We ran PBEsol on polar orthorhombic (Pca21) Hf0.5Zr0.5O2 with Be on 9.38% of the cation sites and compensating vacancies on 4.69% of the O sites (stress-free, one quasi-random Zr15Hf14Be3O61 cell, single domain, axis 1 the long one and 3 along the polarization as counted from fluorite) (remark: not checked against measurements) and found that its piezo coefficient d33 is -0.8 pm/V, its piezo coefficient d31 is -1.8 pm/V, its piezo coefficient d32 is -1.7 pm/V, its piezo coefficient d15 is -0.6 pm/V, its piezo coefficient d24 is 6.9 pm/V and its clamped-film piezoelectric coefficient d33,f along c is -1.98 pm/V.
When a C atom (in a molecule with no bond to the surface; bonded to H and 2 O) of intact adsorbed HCOOH on Si(100)-(2×1) with every dimer capped by one OH and one H, the OH groups aligned on one side of the row (surface coverage 0.85 nm⁻²) is calculated with r2SCAN+rVV10 (remark: at best metastable, as a reacted form is lower), the d(C–H) is 1.10 Å, the minimum bond distance r<sub>min</sub>(C–O) is 1.22 Å, the longest C–O bond length is 1.31 Å and the vertical position with respect to the top non-H surface atom prior to adsorption is 1.2 Å.
When neighbouring upper- and lower-sublayer S vacancies in free-standing monolayer 1T-HfS<sub>2</sub> is calculated with HSE06 (remark: the spin is unsure; a carrier spreads over the cell; such sites, shapes and spins missed their lab check), the N_↑ − N_↓ (q = 0) is 2 μB.
When Mg-Zr co-doped wurtzite GaN with 4.17% Mg and 4.17% Zr on the cation sites (zero pressure, single Ga<sub>44</sub>Mg<sub>2</sub>Zr<sub>2</sub>N<sub>48</sub> SQS realization, lowest switching path found with all atoms free to move independently, 48 f.u.) is calculated with PBEsol (remark: not checked against measurements), the activation barrier for ferroelectric switching is 107.0 meV per formula unit.